Simulation summary

- bare m-HfO2(001) surface, surface Hf atom (bonded to 6 O, and to O of the adsorbate; 1.2 Å below the adsorbate-free surface's top heavy atom) beside intact adsorbed CO2, coverage 0.95 per nm²: PBEsol ΔSCF on r2SCAN+rVV10 geometries (remark: its lab check passed, but had no case like this; the surface is metastable, as it has a lower form; less sure for a transition metal in a compound) Hf 4f7/2 CLS relative to the substrate component 0.30 eV